RbCuMnF6 (P-1)
functional: DFT (r2SCAN)
E$_{form}$: -2.6 eV atom⁻¹

Mn5O2(BO3)2 (C2)
functional: r2SCAN+U
E$_{form}$: -2.2 eV atom⁻¹

Ga$_{27}$CsGe$_{25}$Te$_{26}$ (P3)
functional: r2SCAN+rVV10
bulk modulus B: 15 GPa

Rh$_{2}$La$_{2}$Li (P4/mbm)
functional: r2SCAN+rVV10
V/N: 23 Å^3/atom

CoLuSi$_{3}$ (Cmmm)
functional: DFT (r2SCAN)
magnetization M: 0.0 μB per atom

NiOsAl2 (P4/mmm), no spin
functional: DFT (r2SCAN)
theoretical bandgap energy: 0.0 eV

orthorhombic perovskite CoNaF$_{3}$
functional: r2SCAN+U
maximum local magnetic moment: 2.64 Bohr magnetons
saturation magnetisation μ_0M_s: 0.00 T
lowest energy among non-FM spin configurations, referenced to FM: -29 meV per magnetic atom
experimental value: ordered moment = 3.4 μB (for Co, 4.2 K)

CsAg3O2 (P-3m1)
functional: DFT (r2SCAN)
magnetization M: 0.0 μB per atom

MoRu2Be20 (Fd-3m)
functional: DFT (r2SCAN)
bulk modulus B: 145 GPa

Mn$_{2}$CaSi$_{2}$C (P4/mmm)
functional: DFT (r2SCAN)
theoretical bandgap energy: 0.0 eV

WOCl$_{2}$ (P4$_{2}$/mnm)
functional: r2SCAN+U
remark: the magnetic order is undecided
maximum local magnetic moment: 1.23 Bohr magnetons
saturation magnetisation μ_0M_s: 0.27 T
lowest energy among non-FM spin configurations, referenced to FM: 0.0 meV per magnetic atom

TaAl$_{2}$Zn$_{2}$N$_{5}$ (Cmc2$_{1}$)
functional: DD-r2SCANH with spin-orbit coupling
theoretical bandgap energy: 4.0 eV

La2OF4 (Cc)
functional: DFT (r2SCAN)
density ρ: 6.33 g/cc
atomisation energy per atom: 6.33 eV atom⁻¹

Co2BeSi (P21)
functional: DFT (r2SCAN)
remark: the magnetic order is undecided
magnetization M: 0.2 μB per atom

KGe$_{2}$I$_{5}$ (I4/mcm)
functional: r2SCAN+rVV10
density ρ: 4.66 g/cc
formation energy ΔE$_{cp}$ relative to the most competing phases: 56 meV atom⁻¹
atomisation energy per atom: 2.64 eV atom⁻¹

AlRh$_{2}$Sc (R$\bar{3}$m)
functional: DFT (r2SCAN)
magnetization M: 0.0 μB per atom

Zn$_{2}$CaP$_{2}$ (P$\bar{3}$m1)
functional: r2SCANh
E$_{form}$: -0.9 eV atom⁻¹

InMgKAs$_{2}$ (P3m1)
functional: HSEsol
magnetization M: 0.0 μB per atom

UCoO$_{4}$ (Imma)
functional: r2SCAN+U
E$_{form}$: -2.7 eV atom⁻¹

P$_{2}$NHBr$_{6}$ (P1)
functional: r2SCAN+D3
density ρ: 3.28 g/cc

AuAcN (C2/m), compare: mixture
functional: LDA against the same mixture
LDA energy relative to the mixture of competing phases: 122 meV atom⁻¹

Ni$_{2}$LaH$_{7}$ (Amm2)
functional: DFT (PBEsol)
V/N: 8 Å^3/atom

Co$_{2}$RbTeO$_{6}$ (C2)
functional: r2SCAN+rVV10
shear modulus: 30 GPa
modulus of elasticity in tension: 79 GPa

GaLiTe$_{2}$ (P4$_{1}$2$_{1}$2)
functional: r2SCAN+rVV10
magnetization M: 0.0 μB per atom